Compound & Case & Method & Remark & Result \\
\hline
Si(111), with one CH3 on each top Si atom & etch step (*Si)3Si(CH3) + HF(g) + HF(g) → (*Si)2SiF(CH3) + *SiH + HF(g) (HF breaking the Si-Si back bond, with a second HF as the proton's relay), 1.15 nm² cell & r2SCAN+rVV10 & this method missed its lab check on barriers & activation energy Ea with respect to the adsorbed reactant state 1.76 eV; ETS (relative to separated reactants) 1.22 eV; reverse barrier from the adsorbed products 1.49 eV; overall Ea (max. rise from any state to a later one, incl. desorption) 1.76 eV \\
amorphous SiO2 with 4.1 OH per nm² & reaction O-Si(nPr)Cl2* + H2O → O-Si(nPr)Cl(OH)* + HCl (co-reactant's ligand exchange; following O-H* + Si(nPr)Cl3 → O-Si(nPr)Cl2* + HCl; the grafted Si is bonded to one O of the surface), 1.45 nm² cell & HSE06-D3(BJ)//r2SCAN+rVV10 & r2SCAN+rVV10 missed its lab check on barriers; a lower path may exist; one patch of a glass that a learned potential made & energy barrier measured from the adsorbed state 0.86 eV; TS energy vs. separated reactants 0.33 eV; reverse barrier from the adsorbed products 0.68 eV \\